Pd3VTe4 (P-43m) / r2SCAN+rVV10 / Te 5p orbital occupancy per atom: 4.2 / band center ε_5p − E_F of occupied Te states: -3.31 eV
Hf₃V₃N (Fd-3m, no. 227) / r²SCAN / Hf 5d orbital occupancy per atom: 2.9 / band center ε_5d − E_F of occupied Hf states: -1.91 eV / V 3d orbital occupancy per atom: 3.9 / band center ε_3d − E_F of occupied V states: -1.32 eV / N 2p orbital occupancy per atom: 4.1 / band center ε_2p − E_F of occupied N states: -4.89 eV
C₈H₁₃I₂NO (P2₁, no. 4) / r2SCAN+rVV10 / C 2p orbital occupancy per atom: 2.8 / DOS-weighted average of E − E_VBM over occupied C 2p states: -5.10 eV / H 1s orbital occupancy per atom: 0.7 / DOS-weighted average of E − E_VBM over occupied H 1s states: -5.69 eV / O 2p orbital occupancy per atom: 4.6 / DOS-weighted average of E − E_VBM over occupied O 2p states: -3.42 eV
NaCuPaS₃ (Cmcm, no. 63) / r²SCAN / Cu 3d orbital occupancy per atom: 9.7 / DOS-weighted average of E − E_VBM over occupied Cu 3d states: -3.14 eV / Pa 6d orbital occupancy per atom: 2.5 / Pa 5f orbital occupancy per atom: 1.9 / DOS-weighted average of E − E_VBM over occupied Pa 5f states: -1.25 eV / S 3p orbital occupancy per atom: 4.7
Lu₃Ru₂Pd (P4/mmm, no. 123) / r²SCAN / Lu 5d orbital occupancy per atom: 2.1 / band center ε_5d − E_F of occupied Lu states: -2.13 eV / Lu 4f orbital occupancy per atom: 14 / band center ε_4f − E_F of occupied Lu states: -4.00 eV / Ru 4d orbital occupancy per atom: 7.5 / band center ε_4d − E_F of occupied Ru states: -1.59 eV
Eu₂YbTaO₆ (C2/m, no. 12) / r²SCAN / Eu 5d orbital occupancy per atom: 0.9 / band center ε_5d − E_F of occupied Eu states: -5.31 eV / Eu 4f orbital occupancy per atom: 6.8 / band center ε_4f − E_F of occupied Eu states: -0.29 eV / Yb 5d orbital occupancy per atom: 1.1 / band center ε_5d − E_F of occupied Yb states: -5.51 eV
AgAlSi₂O₆ (C2/c, no. 15) / r²SCAN / Ag 4d orbital occupancy per atom: 9.9 / DOS-weighted average of E − E_VBM over occupied Ag 4d states: -1.77 eV / Al 3p orbital occupancy per atom: 0.7 / DOS-weighted average of E − E_VBM over occupied Al 3p states: -4.87 eV / Si 3p orbital occupancy per atom: 0.9 / DOS-weighted average of E − E_VBM over occupied Si 3p states: -5.66 eV
CaCrNiP₂ (I-4m2, no. 119) / r²SCAN / Cr 3d orbital occupancy per atom: 5.2 / band center ε_3d − E_F of occupied Cr states: -2.79 eV / Ni 3d orbital occupancy per atom: 8.9 / band center ε_3d − E_F of occupied Ni states: -2.71 eV / P 3p orbital occupancy per atom: 4.1 / band center ε_3p − E_F of occupied P states: -4.27 eV
Sr₂Pd₄GeBi₃ (P-4m2, no. 115) / r²SCAN / Pd 4d orbital occupancy per atom: 9.4 / band center ε_4d − E_F of occupied Pd states: -3.08 eV / Ge 4s orbital occupancy per atom: 1.7 / band center ε_4s − E_F of occupied Ge states: -8.13 eV / Ge 4p orbital occupancy per atom: 2.9 / band center ε_4p − E_F of occupied Ge states: -2.68 eV
Zr₅Si₃S (P6₃/mcm, no. 193) / r²SCAN / Zr 4d orbital occupancy per atom: 3.1 / band center ε_4d − E_F of occupied Zr states: -2.42 eV / Si 3p orbital occupancy per atom: 3.0 / band center ε_3p − E_F of occupied Si states: -2.80 eV / S 3p orbital occupancy per atom: 4.4 / band center ε_3p − E_F of occupied S states: -5.67 eV
TlSc₂PuO₈ (Cmmm, no. 65) / r²SCAN / Pu 6d orbital occupancy per atom: 1.6 / DOS-weighted average of E − E_VBM over occupied Pu 6d states: -3.71 eV / Pu 5f orbital occupancy per atom: 4.7 / DOS-weighted average of E − E_VBM over occupied Pu 5f states: -2.03 eV / O 2p orbital occupancy per atom: 4.7 / DOS-weighted average of E − E_VBM over occupied O 2p states: -2.24 eV
La₂Pd₃SnGe₄ (P-4m2, no. 115) / r²SCAN / Ge 4p orbital occupancy per atom: 2.8 / band center ε_4p − E_F of occupied Ge states: -3.33 eV
MoNiPt₂ (Pmmm, no. 47) / r²SCAN / Mo 4d orbital occupancy per atom: 5.2 / band center ε_4d − E_F of occupied Mo states: -3.28 eV / Ni 3d orbital occupancy per atom: 8.8 / band center ε_3d − E_F of occupied Ni states: -1.55 eV / Pt 5d orbital occupancy per atom: 8.8 / band center ε_5d − E_F of occupied Pt states: -4.34 eV
Mg₅HgBr₁₂ (C2/m, no. 12) / r2SCAN+rVV10 / Hg 5d orbital occupancy per atom: 10 / DOS-weighted average of E − E_VBM over occupied Hg 5d states: -5.46 eV / Br 4p orbital occupancy per atom: 5.7 / DOS-weighted average of E − E_VBM over occupied Br 4p states: -1.68 eV
Na₄AuPu₃S₈ (C2/m, no. 12) / r²SCAN / Au 5d orbital occupancy per atom: 9.4 / band center ε_5d − E_F of occupied Au states: -4.17 eV / Pu 6d orbital occupancy per atom: 2.1 / Pu 5f orbital occupancy per atom: 5.2 / band center ε_5f − E_F of occupied Pu states: -1.11 eV / S 3p orbital occupancy per atom: 4.7
Mg₂CuIn₈ (P4/mmm, no. 123) / r²SCAN / Cu 3d orbital occupancy per atom: 9.7 / band center ε_3d − E_F of occupied Cu states: -3.52 eV / In 5s orbital occupancy per atom: 1.3 / band center ε_5s − E_F of occupied In states: -5.13 eV / In 5p orbital occupancy per atom: 2.1 / band center ε_5p − E_F of occupied In states: -3.49 eV